1. FeCo₂Pd (space group No. 123), cell parameters taken from FeCo₂Ni: DFT-PBEsol mean nearest-neighbour distance 2.459 Å, mean distance between the palladium site and the 12 closest atoms 2.465 Å
2. CuSb₂Au (space group No. 65), cell parameters taken from AgSb₂Au: DFT (LDA) mean nearest-neighbour distance 2.835 Å, mean distance between the copper site and the 10 closest atoms 3.003 Å
3. Cd4S3Se (space group Cm), -4.5% biaxial strain in the (001) plane, other dimensions held: DFT-PBE mean nearest-neighbour distance 2.507 Å, shortest S–X distance (X in the first shell) 2.490 Å, maximum distance from S to its first-shell neighbors 2.512 Å
4. Be3CdO4 (space group I-42m), on the lattice of Be3MgO4: DFT-r2SCAN mean nearest-neighbour distance 1.686 Å, mean distance between the cadmium site and the 4 closest atoms 2.039 Å
5. WMoSe4 (space group P-6m2), +1.2% shear strain between [1-100] and [11-20]: PBE+D3(BJ) mean nearest-neighbour distance 2.528 Å, shortest Se–X distance (X in the first shell) 2.524 Å, maximum distance from Se to its first-shell neighbors 2.540 Å
6. ScNbH2 (space group Pmmm), +2.4% uniaxial strain along [100], other dimensions held: DFT-PBE mean nearest-neighbour distance 1.964 Å, shortest Nb–X distance (X in the first shell) 1.942 Å, maximum distance from Nb to its first-shell neighbors 1.942 Å
7. TiMoTe₄ (space group No. 164), -3% biaxial (0001) strain at constant perpendicular cell length: rev-vdW-DF2 mean nearest-neighbour distance 2.735 Å, shortest Mo–X distance (X in the first shell) 2.723 Å, maximum distance from Mo to its first-shell neighbors 2.723 Å
8. W₂MoO₉ (space group No. 65), shear strain of +0.75% between the [100] and [010] directions: DFT-PBE mean nearest-neighbour distance 1.911 Å, shortest W–X distance (X in the first shell) 1.911 Å, maximum distance from W to its first-shell neighbors 1.926 Å
9. silicon disulfide (space group No. 122), cell parameters taken from GeS₂: DFT-PBE mean nearest-neighbour distance 2.171 Å, mean distance between the silicon site and the 4 closest atoms 2.171 Å
10. MoW₂ (space group No. 139), cell parameters taken from NbW₂: DFT-PBEsol mean nearest-neighbour distance 2.761 Å, mean distance between the molybdenum site and the 8 closest atoms 2.761 Å
11. Ti4CrAlN2 (space group P-6m2), +1% uniaxial strain along [0001], other dimensions held: DFT-PBEsol mean nearest-neighbour distance 2.242 Å, shortest Cr–X distance (X in the first shell) 2.735 Å, maximum distance from Cr to its first-shell neighbors 2.934 Å
12. WMo (space group No. 166), cell parameters taken from NbMo: DFT-PBEsol mean nearest-neighbour distance 2.708 Å, mean distance between the tungsten site and the 6 closest atoms 2.708 Å
13. Ta₃Al₂C₃Si₂ (space group No. 160), +1.5% biaxial (101̄0) strain at constant perpendicular cell length: DFT-PBEsol mean nearest-neighbour distance 2.242 Å, shortest C–X distance (X in the first shell) 2.054 Å, maximum distance from C to its first-shell neighbors 2.275 Å
14. MgHg₄Te₅ (space group No. 119), shear strain of +1.5% between the [110] and [001] directions: DFT-PBEsol mean nearest-neighbour distance 2.809 Å, shortest Mg–X distance (X in the first shell) 2.785 Å, maximum distance from Mg to its first-shell neighbors 2.793 Å
15. WMo₃Se₂Te₆ (space group No. 44), shear strain of +2.25% between the [001] and [100] directions: rVV10 mean nearest-neighbour distance 2.696 Å, shortest W–X distance (X in the first shell) 2.751 Å, maximum distance from W to its first-shell neighbors 2.766 Å
16. Zr₃TiNb₂N₆ (space group No. 6), +3% axial strain along [100] at fixed cross-section: DFT-PBE mean nearest-neighbour distance 2.219 Å, shortest N–X distance (X in the first shell) 2.165 Å, maximum distance from N to its first-shell neighbors 2.457 Å
17. xenotime YPO4 (space group I41/amd), +2.25% shear strain between [100] and [001]: DFT-r2SCAN mean nearest-neighbour distance 1.666 Å, shortest P–X distance (X in the first shell) 1.540 Å, maximum distance from P to its first-shell neighbors 1.543 Å
18. Fe2CoPt (space group Cmmm), on the lattice of Fe2CoNi: DFT-PBEsol mean nearest-neighbour distance 2.475 Å, mean distance between the platinum site and the 12 closest atoms 2.482 Å
19. LaFeO3 (space group P3m1), on the lattice of LaScO3: DFT-PBEsol mean nearest-neighbour distance 2.101 Å, mean distance between the iron site and the 4 closest atoms 2.053 Å
20. GeBiGa₃Te₇ (space group No. 156), +1.5% biaxial (0001) strain at constant perpendicular cell length: r²SCAN+rVV10 mean nearest-neighbour distance 2.858 Å, shortest Ga–X distance (X in the first shell) 2.737 Å, maximum distance from Ga to its first-shell neighbors 3.085 Å
21. Mo₄S₅Se₃ (space group No. 156), +2.4% biaxial (0001) strain at constant perpendicular cell length: PBE+D3(BJ) mean nearest-neighbour distance 2.451 Å, shortest Se–X distance (X in the first shell) 2.535 Å, maximum distance from Se to its first-shell neighbors 2.536 Å
22. D022 tantalum trialuminide, +2% axial strain along [001] at fixed cross-section: DFT-PBE mean nearest-neighbour distance 2.730 Å, shortest Al–X distance (X in the first shell) 2.730 Å, maximum distance from Al to its first-shell neighbors 2.917 Å
23. Sc₃GaN₄ (space group No. 166), cell parameters taken from Sc₃InN₄: DFT-PBEsol mean nearest-neighbour distance 2.249 Å, mean distance between the gallium site and the 6 closest atoms 2.216 Å
24. GaAlSeS (space group No. 156), +2.4% biaxial (0001) strain at constant perpendicular cell length: PBE+D3(BJ) mean nearest-neighbour distance 2.420 Å, shortest Se–X distance (X in the first shell) 2.459 Å, maximum distance from Se to its first-shell neighbors 2.470 Å